DFT results

When S on Si's site with added H near the interface of pseudomorphic Si0.75Ge0.25 on Si(001) (3.4 Å on the silicon side of interface no. 1) is calculated with HSE (remark: one site in one model; shallow levels aren't counted), the charge state with minimum formation energy at the Si0.75Ge0.25 VBM is 1 e and the thermodynamically stable charge state at EF = E_CBM in Si0.75Ge0.25 is 0.00 e.
We ran r²SCAN+rVV10 with HSE06 band edges on the Au_Al defect in cubic Al4Sb3As (P-43m, no. 215) (chemically ordered alloy) and found that its lowest thermodynamically stable charge state is -2 e.
We ran r²SCAN+rVV10 on layered hexagonal (held flat) GaN with Ca on 8.33% of the cation sites and Nb on 4.17% of the cation sites (stress-free, one quasi-random Ga42Ca4Nb2N48 cell) (remark: not checked against measurements) and found that its lattice constant a is 3.375 Å and its unit-cell parameter c is 4.680 Å.
When the product complex for the gas-phase ligand-exchange reaction RuHF4 + AlH3 → RuH2F3 + AlH2F (multiplicity = 4) is calculated with ωB97X-V, the internuclear distance R(F–Al) of the additional bond between the two reactant fragments is 1.83 Å, the Mayer bond order of the additional F–Al bond between the two reactants is 0.57, the Hirshfeld fragment charge (first reactant) is -0.10 e and the total spin population on the atoms of the first reactant is 2.74.
We ran r²SCAN+rVV10//rev-vdW-DF2 on the reaction SiI3N(CH3)2* → SiI2N(CH3)2* + I* on Mo/Si-terminated tetragonal MoSi2(110) (remark: the same calculation in rev-vdW-DF2 missed its lab check; only an estimate, as no saddle converged; further bonds break past the saddle) and found that its Ea from the adsorbed reactant is 0.08 eV and its TS energy vs. gas-phase reactant is -2.67 eV.
When the W_Hf–V_O complex in ZrHfO4 (Pc, no. 7) (polar orthorhombic phase, Hf and Zr in alternate (001) planes, charge 0, spin 1, on the O site with 2 Hf and 2 Zr at a mean 2.19 Å, about C1 symmetry, nucleus: W with 6 O at 2.07 to 2.17 Å, part of the defect and with the most spin) is calculated with HSE (remark: transition-metal guests' couplings missed their lab check; much of the isotropic part may be the PAW potential's error; the PAW potential made test molecules' isotropic parts too large; the orbital term is left out, and may be large; the isotropic part lacks core polarization; in a test radical the isotropic part was over 25% off the all-electron value), the ¹⁸³W isotropic hyperfine coupling constant is -154 MHz.
When an O atom (bonded to 3 Ga; 2.69 Å from the defect) at interstitial H (charge -1; as H on metal; nearest metals Ga at 1.5 Å, Ga at 2.5 Å, Ga at 2.8 Å, Ga at 3.2 Å and Ga at 3.4 Å) in non-crystalline Ga2O3 is calculated with LAK on r²SCAN geometries (remark: such values missed their lab check; a learned potential made the glass; usually not the lowest form at this charge), the C_Q (e²qQ/h) of ¹⁷O is 4.84 MHz.
When the etch step (*Ge)(*Si)GeH2 + H(g) → (*Ge)GeH3 + *Si• (H• breaking the Ge-Si back bond, from the Ge side; once the site has reacted with 1 H2) on Si0.5Ge0.5(100)-(2×1), with one H on each dimer atom (at a site with one Ge that starts bonded to H at 1.53, H at 1.54, Si at 2.39 and Ge at 2.43 Å, whose 2.39 Å bond breaks, 1.22 nm² cell) is calculated with HSE06-D3(BJ)//r²SCAN+rVV10 (remark: its k-points omit Γ, so the gap may be too wide; one random arrangement of the alloy), the calculated pre-reaction bandgap of the thin slab with surface states is 2.15 eV, the pre-reaction highest occupied energy level of the slab with respect to vacuum is -5.28 eV, the pre-reaction lowest unoccupied energy level of the slab with respect to vacuum is -3.13 eV and the calculated electronic band gap of the product-adsorbed thin slab, with surface states included is 1.13 eV.